Relaxed structures from a DFT study of these cases:
- the etch step (*Si)2SiBr2 + Br2(g) → (*Si)SiBr3 + *SiBr (Br2 breaking the Si-Si back bond; once the site has reacted with 1 Br2) on Si(100)-(2×1), with one Br on each dimer atom
- the etch step Br2(g) → Br (on its neighbour Si and the site's own Si) + Br (on the site's own Si), with the surface's Si-Si (the named bond) parted (the first reaction of Br2 near the Si-Si back bond of (*Si)2SiBr2; once the site has reacted with 1 Br2) on Si(100)-(2×1), with one Br on each dimer atom

They can include metastable forms and reference structures, such as a clean host or a free molecule. Learned potentials proposed many of the starting structures, and made any amorphous part.

A slab (Br12H16Si56), relaxed in r2SCAN+rVV10 with the first 32 atoms held:
84
Lattice="10.8715 0 0 0 10.8715 0 0 0 27.5" pbc="T T F"
H 0.806 0.806 6.004
H 6.24 0.804 6
H 1.912 1.912 6.004
H 7.349 1.914 6
H 3.524 3.524 6.004
H 8.958 3.522 6
H 4.63 4.63 6.004
H 10.067 4.632 6
H 0.804 6.24 6
H 6.242 6.242 6.004
H 1.914 7.349 6
H 7.348 7.348 6.004
H 3.522 8.958 6
H 8.959 8.959 6.004
H 4.632 10.067 6
H 10.066 10.066 6.004
Si 0 0 6.927
Si 5.436 0 6.927
Si 2.718 2.718 6.927
Si 8.154 2.718 6.927
Si 0 5.436 6.927
Si 5.436 5.436 6.927
Si 2.718 8.154 6.927
Si 8.154 8.154 6.927
Si 4.077 1.359 8.286
Si 9.513 1.359 8.286
Si 1.359 4.077 8.286
Si 6.795 4.077 8.286
Si 4.077 6.795 8.286
Si 9.513 6.795 8.286
Si 1.359 9.513 8.286
Si 6.795 9.513 8.286
Si 8.126 0.029 9.646
Si 5.463 2.688 9.633
Si 10.857 2.734 9.644
Si 8.157 5.43 9.631
Si 2.702 5.463 9.645
Si 0.01 8.147 9.639
Si 2.746 10.847 9.633
Si 5.425 8.149 9.667
Si 1.38 1.352 10.923
Si 4.099 4.074 10.908
Si 9.498 9.518 10.932
Si 9.488 4.091 11.031
Si 6.802 6.767 10.989
Si 6.773 1.352 11.085
Si 1.358 6.819 11.061
Si 4.081 9.518 11.066
Si 2.755 2.723 12.228
Si 0.023 10.859 12.238
Si 5.48 5.319 12.312
Si 8.133 8.192 12.291
Si 8.151 2.736 12.439
Si 10.808 5.489 12.403
Si 5.399 0.003 12.495
Si 2.717 8.175 12.469
Si 9.57 1.31 13.648
Si 1.326 4.002 13.554
Si 4.197 6.733 13.652
Si 9.446 6.898 13.745
Si 3.999 1.454 13.776
Si 6.824 9.481 13.804
Si 1.281 9.576 13.774
Si 6.774 4.029 13.872
Si 2.759 5.315 14.802
Si 2.127 0.571 14.932
Si 0.443 2.283 14.874
Si 8.68 10.436 14.917
Si 7.692 5.941 14.97
Si 5.943 7.605 14.961
Si 10.324 8.713 14.998
Si 5.513 2.513 15.304
Br 5.471 0.29 16.102
Br 1.683 6.542 16.264
Br 3.702 3.91 16.364
Br 0.022 3.081 16.906
Br 8.604 0.315 17.005
Br 2.267 0.038 17.117
Br 8.435 5.871 17.059
Br 5.279 7.88 17.071
Br 6.644 3.113 17.221
Br 10.524 8.566 17.234
Br 3.57 1.831 19.23
Br 4.615 3.149 20.827

A slab (Br12H16Si56), relaxed in r2SCAN+rVV10 with the first 32 atoms held:
84
Lattice="10.8715 0 0 0 10.8715 0 0 0 27.5" pbc="T T F"
H 0.806 0.806 6.004
H 6.24 0.804 6
H 1.912 1.912 6.004
H 7.349 1.914 6
H 3.524 3.524 6.004
H 8.958 3.522 6
H 4.63 4.63 6.004
H 10.067 4.632 6
H 0.804 6.24 6
H 6.242 6.242 6.004
H 1.914 7.349 6
H 7.348 7.348 6.004
H 3.522 8.958 6
H 8.959 8.959 6.004
H 4.632 10.067 6
H 10.066 10.066 6.004
Si 0 0 6.927
Si 5.436 0 6.927
Si 2.718 2.718 6.927
Si 8.154 2.718 6.927
Si 0 5.436 6.927
Si 5.436 5.436 6.927
Si 2.718 8.154 6.927
Si 8.154 8.154 6.927
Si 4.077 1.359 8.286
Si 9.513 1.359 8.286
Si 1.359 4.077 8.286
Si 6.795 4.077 8.286
Si 4.077 6.795 8.286
Si 9.513 6.795 8.286
Si 1.359 9.513 8.286
Si 6.795 9.513 8.286
Si 8.127 0.028 9.648
Si 5.463 2.688 9.631
Si 10.857 2.735 9.645
Si 8.156 5.431 9.631
Si 2.702 5.465 9.646
Si 0.009 8.147 9.637
Si 2.746 10.846 9.632
Si 5.425 8.148 9.668
Si 1.382 1.353 10.921
Si 4.102 4.076 10.905
Si 9.501 9.517 10.933
Si 9.485 4.092 11.03
Si 6.804 6.765 10.992
Si 6.769 1.352 11.084
Si 1.356 6.823 11.061
Si 4.081 9.516 11.068
Si 2.758 2.727 12.222
Si 0.031 10.856 12.236
Si 5.482 5.316 12.317
Si 8.135 8.191 12.295
Si 8.147 2.736 12.437
Si 10.802 5.493 12.399
Si 5.395 0.004 12.496
Si 2.713 8.178 12.473
Si 1.32 4.003 13.538
Si 9.568 1.307 13.632
Si 4.192 6.728 13.651
Si 3.988 1.454 13.774
Si 9.446 6.899 13.754
Si 6.823 9.482 13.803
Si 1.287 9.586 13.786
Si 6.776 4.025 13.881
Si 2.742 5.315 14.796
Si 0.432 2.287 14.854
Si 8.682 10.439 14.911
Si 2.122 0.583 14.958
Si 7.685 5.945 14.975
Si 5.935 7.607 14.958
Si 10.328 8.72 14.999
Si 5.502 2.507 15.303
Br 5.493 0.284 16.086
Br 1.676 6.546 16.26
Br 3.678 3.895 16.353
Br 10.834 3.148 16.849
Br 8.62 0.343 16.993
Br 8.407 5.891 17.078
Br 5.254 7.882 17.066
Br 2.307 0.211 17.151
Br 10.558 8.601 17.235
Br 6.588 3.112 17.267
Br 0.238 5.618 19.709
Br 2.274 4.585 19.871

A slab (Br12H16Si56), relaxed in r2SCAN+rVV10 with the first 32 atoms held:
84
Lattice="10.8715 0 0 0 10.8715 0 0 0 27.5" pbc="T T F"
H 0.806 0.806 6.004
H 6.24 0.804 6
H 1.912 1.912 6.004
H 7.349 1.914 6
H 3.524 3.524 6.004
H 8.958 3.522 6
H 4.63 4.63 6.004
H 10.067 4.632 6
H 0.804 6.24 6
H 6.242 6.242 6.004
H 1.914 7.349 6
H 7.348 7.348 6.004
H 3.522 8.958 6
H 8.959 8.959 6.004
H 4.632 10.067 6
H 10.066 10.066 6.004
Si 0 0 6.927
Si 5.436 0 6.927
Si 2.718 2.718 6.927
Si 8.154 2.718 6.927
Si 0 5.436 6.927
Si 5.436 5.436 6.927
Si 2.718 8.154 6.927
Si 8.154 8.154 6.927
Si 4.077 1.359 8.286
Si 9.513 1.359 8.286
Si 1.359 4.077 8.286
Si 6.795 4.077 8.286
Si 4.077 6.795 8.286
Si 9.513 6.795 8.286
Si 1.359 9.513 8.286
Si 6.795 9.513 8.286
Si 8.126 0.028 9.648
Si 5.463 2.687 9.631
Si 10.857 2.735 9.644
Si 8.156 5.431 9.63
Si 2.702 5.465 9.646
Si 0.009 8.147 9.638
Si 2.746 10.846 9.633
Si 5.425 8.149 9.669
Si 1.382 1.353 10.921
Si 4.102 4.076 10.905
Si 9.5 9.517 10.932
Si 9.486 4.093 11.03
Si 6.804 6.766 10.991
Si 6.768 1.352 11.084
Si 1.356 6.823 11.061
Si 4.08 9.517 11.07
Si 2.758 2.727 12.223
Si 0.029 10.856 12.235
Si 5.486 5.314 12.314
Si 8.133 8.192 12.294
Si 8.147 2.737 12.434
Si 10.802 5.495 12.4
Si 5.394 0.007 12.499
Si 2.713 8.176 12.475
Si 1.317 3.999 13.538
Si 9.566 1.306 13.629
Si 4.196 6.725 13.65
Si 3.983 1.455 13.781
Si 9.443 6.9 13.754
Si 6.82 9.48 13.805
Si 1.284 9.585 13.784
Si 6.777 4.024 13.881
Si 2.758 5.295 14.791
Si 0.428 2.284 14.853
Si 8.677 10.442 14.91
Si 2.118 0.579 14.961
Si 7.69 5.941 14.982
Si 5.937 7.601 14.962
Si 10.321 8.724 14.998
Si 5.504 2.503 15.305
Br 5.494 0.28 16.086
Br 1.682 6.595 16.211
Br 3.655 3.905 16.38
Br 10.836 3.149 16.847
Br 8.62 0.348 16.991
Br 8.417 5.888 17.079
Br 5.253 7.875 17.068
Br 2.305 0.201 17.15
Br 10.547 8.598 17.233
Br 6.581 3.118 17.258
Br 1.554 5.67 19.227
Br 1.409 5.129 21.467

A slab (Br12H16Si56), relaxed in r2SCAN+rVV10 with the first 32 atoms held:
84
Lattice="10.8715 0 0 0 10.8715 0 0 0 27.5" pbc="T T F"
H 0.806 0.806 6.004
H 6.24 0.804 6
H 1.912 1.912 6.004
H 7.349 1.914 6
H 3.524 3.524 6.004
H 8.958 3.522 6
H 4.63 4.63 6.004
H 10.067 4.632 6
H 0.804 6.24 6
H 6.242 6.242 6.004
H 1.914 7.349 6
H 7.348 7.348 6.004
H 3.522 8.958 6
H 8.959 8.959 6.004
H 4.632 10.067 6
H 10.066 10.066 6.004
Si 0 0 6.927
Si 5.436 0 6.927
Si 2.718 2.718 6.927
Si 8.154 2.718 6.927
Si 0 5.436 6.927
Si 5.436 5.436 6.927
Si 2.718 8.154 6.927
Si 8.154 8.154 6.927
Si 4.077 1.359 8.286
Si 9.513 1.359 8.286
Si 1.359 4.077 8.286
Si 6.795 4.077 8.286
Si 4.077 6.795 8.286
Si 9.513 6.795 8.286
Si 1.359 9.513 8.286
Si 6.795 9.513 8.286
Si 2.718 0.044 9.622
Si 8.116 0.025 9.629
Si 5.444 2.697 9.65
Si 10.866 2.742 9.638
Si 2.713 5.437 9.65
Si 0.032 8.1 9.634
Si 5.429 8.153 9.645
Si 8.167 5.417 9.675
Si 9.478 9.467 10.857
Si 1.372 1.417 10.976
Si 4.052 4.04 10.973
Si 6.719 6.721 11.007
Si 4.135 9.626 10.958
Si 6.783 1.367 11.071
Si 9.57 4.084 11.078
Si 1.388 6.768 11.078
Si 10.838 10.842 12.131
Si 8.115 8.136 12.213
Si 2.775 8.283 12.25
Si 8.184 2.722 12.414
Si 2.739 2.75 12.411
Si 5.383 5.281 12.416
Si 5.42 0.041 12.504
Si 0.066 5.392 12.551
Si 9.502 1.184 13.592
Si 9.433 6.823 13.634
Si 4.188 6.976 13.581
Si 1.292 9.571 13.551
Si 6.876 9.469 13.734
Si 3.994 1.425 13.898
Si 6.82 3.969 13.867
Si 1.343 3.885 13.961
Si 10.391 8.612 14.759
Si 0.331 2.012 14.879
Si 7.694 5.921 14.927
Si 6.011 7.649 14.9
Si 8.731 10.286 14.892
Si 2.12 0.374 14.951
Br 2.407 6.903 15.048
Si 5.605 2.462 15.366
Br 5.625 0.154 15.941
Br 4.554 4.78 15.918
Si 2.312 4.307 16.239
Br 10.255 2.929 16.7
Br 10.739 7.96 16.849
Br 2.444 10.134 16.86
Br 5.409 7.963 17.028
Br 8.175 5.736 17.086
Br 8.695 10.694 17.083
Br 2.779 2.405 17.346
Br 6.502 2.775 17.453
Br 1.757 5.489 18.044

A slab (Br12H16Si56), relaxed in r2SCAN+rVV10 with the first 32 atoms held:
84
Lattice="10.8715 0 0 0 10.8715 0 0 0 30" pbc="T T F"
H 0.806 0.806 6.004
H 6.24 0.804 6
H 1.912 1.912 6.004
H 7.349 1.914 6
H 3.524 3.524 6.004
H 8.958 3.522 6
H 4.63 4.63 6.004
H 10.067 4.632 6
H 0.804 6.24 6
H 6.242 6.242 6.004
H 1.914 7.349 6
H 7.348 7.348 6.004
H 3.522 8.958 6
H 8.959 8.959 6.004
H 4.632 10.067 6
H 10.066 10.066 6.004
Si 0 0 6.927
Si 5.436 0 6.927
Si 2.718 2.718 6.927
Si 8.154 2.718 6.927
Si 0 5.436 6.927
Si 5.436 5.436 6.927
Si 2.718 8.154 6.927
Si 8.154 8.154 6.927
Si 4.077 1.359 8.286
Si 9.513 1.359 8.286
Si 1.359 4.077 8.286
Si 6.795 4.077 8.286
Si 4.077 6.795 8.286
Si 9.513 6.795 8.286
Si 1.359 9.513 8.286
Si 6.795 9.513 8.286
Si 8.126 0.028 9.649
Si 5.463 2.687 9.631
Si 10.856 2.735 9.645
Si 8.157 5.431 9.629
Si 2.702 5.465 9.647
Si 0.009 8.147 9.638
Si 2.747 10.845 9.631
Si 5.425 8.149 9.669
Si 1.381 1.35 10.918
Si 4.102 4.075 10.905
Si 9.5 9.517 10.935
Si 9.485 4.093 11.031
Si 6.806 6.765 10.989
Si 6.769 1.352 11.086
Si 1.356 6.823 11.062
Si 4.08 9.518 11.069
Si 2.757 2.721 12.219
Si 0.031 10.856 12.237
Si 5.487 5.314 12.312
Si 8.133 8.191 12.296
Si 8.146 2.738 12.438
Si 10.802 5.494 12.401
Si 5.394 0.008 12.5
Si 2.714 8.178 12.473
Si 1.321 3.998 13.532
Si 9.568 1.308 13.633
Si 4.198 6.727 13.641
Si 3.983 1.456 13.782
Si 9.444 6.9 13.755
Si 6.821 9.483 13.806
Si 1.284 9.584 13.786
Si 6.775 4.026 13.885
Si 2.749 5.312 14.779
Si 0.434 2.287 14.853
Si 8.68 10.441 14.912
Si 2.119 0.578 14.961
Si 7.687 5.945 14.982
Si 5.934 7.605 14.957
Si 10.323 8.721 15.002
Si 5.496 2.513 15.311
Br 5.493 0.284 16.087
Br 1.658 6.585 16.185
Br 3.66 3.922 16.372
Br 10.829 3.157 16.848
Br 8.619 0.349 16.993
Br 8.404 5.896 17.085
Br 5.234 7.872 17.06
Br 2.303 0.197 17.155
Br 10.547 8.594 17.239
Br 6.574 3.116 17.272
Br 1.158 5.472 19.729
Br 2.366 7.412 19.864

A slab (Br12H16Si56), relaxed in r2SCAN+rVV10 with the first 32 atoms held:
84
Lattice="10.8715 0 0 0 10.8715 0 0 0 30" pbc="T T F"
H 0.806 0.806 6.004
H 6.24 0.804 6
H 1.912 1.912 6.004
H 7.349 1.914 6
H 3.524 3.524 6.004
H 8.958 3.522 6
H 4.63 4.63 6.004
H 10.067 4.632 6
H 0.804 6.24 6
H 6.242 6.242 6.004
H 1.914 7.349 6
H 7.348 7.348 6.004
H 3.522 8.958 6
H 8.959 8.959 6.004
H 4.632 10.067 6
H 10.066 10.066 6.004
Si 0 0 6.927
Si 5.436 0 6.927
Si 2.718 2.718 6.927
Si 8.154 2.718 6.927
Si 0 5.436 6.927
Si 5.436 5.436 6.927
Si 2.718 8.154 6.927
Si 8.154 8.154 6.927
Si 4.077 1.359 8.286
Si 9.513 1.359 8.286
Si 1.359 4.077 8.286
Si 6.795 4.077 8.286
Si 4.077 6.795 8.286
Si 9.513 6.795 8.286
Si 1.359 9.513 8.286
Si 6.795 9.513 8.286
Si 8.126 0.028 9.648
Si 5.463 2.687 9.631
Si 10.857 2.735 9.645
Si 8.156 5.431 9.63
Si 2.702 5.465 9.646
Si 0.009 8.147 9.637
Si 2.746 10.846 9.633
Si 5.425 8.149 9.669
Si 1.382 1.353 10.921
Si 4.102 4.076 10.905
Si 9.5 9.517 10.933
Si 9.485 4.093 11.03
Si 6.805 6.766 10.991
Si 6.769 1.351 11.084
Si 1.356 6.823 11.061
Si 4.08 9.517 11.07
Si 2.759 2.727 12.223
Si 0.03 10.855 12.236
Si 5.485 5.314 12.314
Si 8.133 8.192 12.295
Si 8.147 2.736 12.435
Si 10.802 5.496 12.4
Si 5.394 0.007 12.498
Si 2.713 8.177 12.475
Si 1.317 4.001 13.537
Si 9.568 1.307 13.631
Si 4.196 6.726 13.648
Si 3.985 1.454 13.779
Si 9.444 6.9 13.755
Si 6.821 9.481 13.806
Si 1.285 9.586 13.786
Si 6.778 4.025 13.881
Si 2.757 5.298 14.788
Si 0.43 2.287 14.855
Si 8.679 10.443 14.91
Si 2.12 0.581 14.961
Si 7.689 5.942 14.981
Si 5.936 7.603 14.962
Si 10.323 8.725 15
Si 5.505 2.505 15.304
Br 5.496 0.276 16.081
Br 1.674 6.59 16.212
Br 3.662 3.907 16.371
Br 10.838 3.151 16.849
Br 8.621 0.349 16.991
Br 8.41 5.883 17.081
Br 5.246 7.871 17.067
Br 2.306 0.207 17.152
Br 10.547 8.6 17.237
Br 6.575 3.11 17.263
Br 1.803 5.627 19.217
Br 1.906 4.915 21.409

A slab (Br12H16Si56), relaxed in r2SCAN+rVV10 with the first 32 atoms held:
84
Lattice="10.8715 0 0 0 10.8715 0 0 0 30" pbc="T T F"
H 0.806 0.806 6.004
H 6.24 0.804 6
H 1.912 1.912 6.004
H 7.349 1.914 6
H 3.524 3.524 6.004
H 8.958 3.522 6
H 4.63 4.63 6.004
H 10.067 4.632 6
H 0.804 6.24 6
H 6.242 6.242 6.004
H 1.914 7.349 6
H 7.348 7.348 6.004
H 3.522 8.958 6
H 8.959 8.959 6.004
H 4.632 10.067 6
H 10.066 10.066 6.004
Si 0 0 6.927
Si 5.436 0 6.927
Si 2.718 2.718 6.927
Si 8.154 2.718 6.927
Si 0 5.436 6.927
Si 5.436 5.436 6.927
Si 2.718 8.154 6.927
Si 8.154 8.154 6.927
Si 4.077 1.359 8.286
Si 9.513 1.359 8.286
Si 1.359 4.077 8.286
Si 6.795 4.077 8.286
Si 4.077 6.795 8.286
Si 9.513 6.795 8.286
Si 1.359 9.513 8.286
Si 6.795 9.513 8.286
Si 8.126 0.027 9.649
Si 5.466 2.691 9.63
Si 8.179 5.408 9.633
Si 2.689 5.452 9.647
Si 0.007 8.143 9.637
Si 5.419 8.169 9.644
Si 2.723 10.869 9.631
Si 0.005 2.729 9.668
Si 4.079 4.052 10.905
Si 6.799 6.772 10.922
Si 9.508 9.522 10.933
Si 1.388 1.351 10.991
Si 4.062 9.54 11.03
Si 6.802 1.386 11.084
Si 9.51 4.074 11.068
Si 1.33 6.797 11.061
Si 5.426 5.396 12.224
Si 8.169 8.121 12.239
Si 10.834 0.017 12.291
Si 2.839 2.672 12.316
Si 5.417 0.009 12.435
Si 2.66 8.221 12.398
Si 8.149 2.76 12.496
Si 10.849 5.439 12.476
Si 4.146 6.83 13.542
Si 6.848 9.462 13.631
Si 1.429 3.96 13.653
Si 1.257 9.579 13.75
Si 9.544 1.331 13.797
Si 6.699 4.166 13.777
Si 9.444 6.868 13.79
Si 4.129 1.38 13.881
Si 2.839 5.407 14.809
Si 5.86 7.731 14.85
Si 0.55 2.211 14.95
Si 8.588 10.348 14.91
Si 2.211 0.464 14.975
Si 7.567 6.039 14.953
Si 10.307 8.703 14.996
Si 5.648 2.651 15.307
Br 7.87 2.682 16.101
Br 1.604 6.46 16.278
Br 4.267 4.478 16.368
Br 4.997 8.225 16.838
Br 7.827 10.422 16.995
Br 0.268 2.892 17.052
Br 2.239 10.622 17.078
Br 5.037 1.539 17.245
Br 7.857 5.881 17.18
Br 10.418 8.459 17.226
Br 10.13 5.461 19.401
Br 0.712 5.15 21.163

A slab (Br12H16Si56), relaxed in r2SCAN+rVV10 with the first 32 atoms held:
84
Lattice="10.8715 0 0 0 10.8715 0 0 0 27.5" pbc="T T F"
H 0.806 0.806 6.004
H 6.24 0.804 6
H 1.912 1.912 6.004
H 7.35 1.914 6
H 3.524 3.524 6.004
H 8.958 3.522 6
H 4.63 4.63 6.004
H 10.067 4.632 6
H 0.804 6.24 6
H 6.242 6.242 6.004
H 7.348 7.348 6.004
H 1.914 7.35 6
H 3.522 8.958 6
H 8.959 8.959 6.004
H 4.632 10.067 6
H 10.066 10.066 6.004
Si 0 0 6.927
Si 5.436 0 6.927
Si 2.718 2.718 6.927
Si 8.154 2.718 6.927
Si 0 5.436 6.927
Si 5.436 5.436 6.927
Si 2.718 8.154 6.927
Si 8.154 8.154 6.927
Si 4.077 1.359 8.286
Si 9.513 1.359 8.286
Si 1.359 4.077 8.286
Si 6.795 4.077 8.286
Si 4.077 6.795 8.286
Si 9.513 6.795 8.286
Si 1.359 9.513 8.286
Si 6.795 9.513 8.286
Si 8.133 0.026 9.631
Si 5.452 2.704 9.644
Si 10.856 2.73 9.63
Si 8.126 5.441 9.637
Si 2.714 5.464 9.644
Si 0.045 8.13 9.637
Si 5.418 8.138 9.658
Si 2.744 10.854 9.662
Si 4.104 4.111 10.944
Si 9.531 9.519 10.886
Si 1.374 1.394 10.954
Si 9.461 4.062 10.986
Si 6.75 6.757 11.02
Si 6.762 1.335 11.057
Si 1.419 6.825 11.08
Si 4.075 9.466 11.072
Si 8.143 8.209 12.212
Si 0.041 10.839 12.228
Si 2.774 2.775 12.278
Si 10.795 5.484 12.296
Si 8.132 2.708 12.409
Si 5.436 5.329 12.438
Si 5.407 10.828 12.446
Si 2.776 8.145 12.582
Si 1.19 3.987 13.543
Si 9.549 1.277 13.6
Si 9.459 6.898 13.613
Si 4.027 1.4 13.709
Si 6.918 9.522 13.738
Si 1.315 9.591 13.792
Si 6.779 3.978 13.863
Si 4.322 6.803 13.919
Si 0.38 2.232 14.832
Si 2.128 0.62 14.928
Si 7.814 5.854 14.883
Si 10.338 8.68 14.913
Si 8.726 10.424 14.92
Si 6.253 7.665 14.972
Si 5.439 2.52 15.272
Br 1.128 5.765 15.389
Br 3.415 3.644 15.738
Si 3.3 6.333 16.013
Br 5.529 0.315 16.079
Br 3.018 8.531 16.323
Br 10.732 2.933 16.863
Br 8.639 5.577 16.916
Br 8.64 0.19 17.047
Br 10.651 8.315 17.096
Br 2.285 0.549 17.171
Br 6.276 8.095 17.168
Br 6.292 3.244 17.29
Br 3.582 5.818 18.162

A slab (Br12H16Si56), relaxed in r2SCAN+rVV10 with the first 32 atoms held:
84
Lattice="10.8715 0 0 0 10.8715 0 0 0 27.5" pbc="T T F"
H 0.806 0.806 6.004
H 6.24 0.804 6
H 1.912 1.912 6.004
H 7.349 1.914 6
H 3.524 3.524 6.004
H 8.958 3.522 6
H 4.63 4.63 6.004
H 10.067 4.632 6
H 0.804 6.24 6
H 6.242 6.242 6.004
H 1.914 7.349 6
H 7.348 7.348 6.004
H 3.522 8.958 6
H 8.959 8.959 6.004
H 4.632 10.067 6
H 10.066 10.066 6.004
Si 0 0 6.927
Si 5.436 0 6.927
Si 2.718 2.718 6.927
Si 8.154 2.718 6.927
Si 0 5.436 6.927
Si 5.436 5.436 6.927
Si 2.718 8.154 6.927
Si 8.154 8.154 6.927
Si 4.077 1.359 8.286
Si 9.513 1.359 8.286
Si 1.359 4.077 8.286
Si 6.795 4.077 8.286
Si 4.077 6.795 8.286
Si 9.513 6.795 8.286
Si 1.359 9.513 8.286
Si 6.795 9.513 8.286
Si 8.133 0.007 9.633
Si 2.703 0.053 9.628
Si 10.868 2.749 9.639
Si 2.693 5.443 9.644
Si 0.032 8.093 9.646
Si 5.433 8.165 9.626
Si 5.44 2.698 9.652
Si 8.182 5.407 9.676
Si 9.491 9.458 10.892
Si 4.115 9.607 10.939
Si 1.342 1.414 10.994
Si 4.009 4.031 10.955
Si 6.749 6.759 10.966
Si 6.817 1.374 11.053
Si 9.606 4.098 11.098
Si 1.359 6.737 11.102
Si 2.743 8.271 12.232
Si 10.807 10.857 12.19
Si 5.35 5.364 12.286
Si 8.167 8.089 12.258
Si 5.455 0.011 12.429
Si 8.239 2.706 12.405
Si 2.668 2.779 12.425
Si 0.087 5.356 12.654
Si 4.175 6.99 13.546
Si 6.848 4.133 13.628
Si 1.3 9.567 13.562
Si 9.517 1.206 13.72
Si 4.008 1.379 13.722
Si 6.881 9.456 13.67
Si 9.481 6.822 13.785
Si 1.397 3.898 14.155
Si 2.246 0.355 14.895
Si 5.428 2.825 14.906
Si 7.62 5.955 14.936
Si 5.969 7.694 14.864
Si 10.427 8.672 14.866
Si 8.649 10.252 14.944
Si 0.43 1.915 15.019
Br 2.441 6.937 15.058
Br 4.63 4.687 15.923
Si 2.031 4.582 16.499
Br 6.403 1.77 16.555
Br 10.703 4.959 16.724
Br 2.963 10.354 16.797
Br 5.287 7.974 16.946
Br 10.341 1.621 17.025
Br 0.128 8.347 16.987
Br 7.708 5.487 17.12
Br 8.062 9.986 17.096
Br 2.587 2.662 17.534
Br 2.642 5.933 18.263
